Calculated properties

## CaLaAu [I4mm]
r2SCAN results
E<sub>f</sub>: -0.55 eV atom⁻¹

## Cr<sub>3</sub>Na<sub>4</sub>Se<sub>8</sub>V [No. 166]
r2SCAN results
effective mass of conduction electrons within the a–b plane: 0.80 m_0
effective mass of electrons along the crystallographic c axis: 27 m_0

## IrSc<sub>2</sub>Zn<sub>16</sub> [No. 160]
r2SCAN results
g(E<sub>F</sub>): 0.40 per eV per atom

## Ag<sub>2</sub>Au<sub>4</sub>CaSn [No. 166]
r2SCAN results
V<sub>zz</sub>(Ca): 0.59 ×10²¹ V/m²
Ca quadrupolar asymmetry parameter η<sub>Q</sub>: 0.00
modulus of the calcium nuclear quadrupole coupling e²Qq/h: 0.586 MHz
frequency of the uppermost Ca NQR line: 0.126 MHz
V<sub>zz</sub>(Ag): -1.37 ×10²¹ V/m²
Ag quadrupolar asymmetry parameter η<sub>Q</sub>: 0.00

## Ag<sub>5</sub>F<sub>8</sub>Sr [No. 119]
r2SCAN results
minimum silver–fluorine bond distance d<sub>min</sub>: 2.19 Å
minimum strontium–fluorine bond distance d<sub>min</sub>: 2.37 Å

## Sr2CoTiO6 [Fm-3m]
r2SCAN+U results
Weiss temperature: -18 K
min. magnon speed: 3.6 km/s

## CaMgAgIn [F-43m]
r2SCAN results
average QTAIM atomic volume of Ca: 14.0 Å^3
average QTAIM atomic volume of Mg: 8.2 Å^3
average QTAIM atomic volume of Ag: 31.9 Å^3
average QTAIM atomic volume of In: 38.2 Å^3

## CaCuCmO<sub>3</sub>Cl [No. 129]
r2SCAN+U results
average QTAIM atomic volume of Ca: 12.4 Å^3
average QTAIM atomic volume of Cu: 10.3 Å^3
mean atomic basin volume of curium from Bader analysis: 16.5 Å^3
average QTAIM atomic volume of O: 12.2 Å^3
average QTAIM atomic volume of Cl: 27.3 Å^3

## Na<sub>4</sub>O<sub>8</sub>Pd<sub>3</sub>Rh [No. 12]
r2SCAN results
μ_Rh: 0.47 Bohr magnetons

## CePo<sub>3</sub>Yb [No. 63]
r2SCAN+rVV10 results
remark: Three compounds that might be among its lowest competing phases, CeYb2Po4 (structure by analogy, space group I-42d, with 14 atoms in its primitive cell), CeYb3Po6 (structure by analogy, space group P2_1/m, with 20 atoms in its primitive cell) and Ce10Po19 (structure by analogy, space group P4_2/n, with 58 atoms in its primitive cell), went uncalculated, so the energy above the hull may be too low
hull distance: 63 meV atom⁻¹

## Cu<sub>2</sub>RuSc [No. 123]
r2SCAN results
per-atom electron population of the occupied Sc(3d) states: 2.0
occupied Sc 3d band center relative to the Fermi level: -2.46 eV
per-atom electron population of the occupied Ru(4d) states: 7.7
occupied Ru 4d band center relative to the Fermi level: -1.94 eV
per-atom electron population of the occupied Cu(3d) states: 9.7
occupied Cu 3d band center relative to the Fermi level: -3.11 eV

## GaRu<sub>5</sub>Sc<sub>4</sub> [No. 123]
r2SCAN results
g(E<sub>F</sub>): 0.83 per eV per atom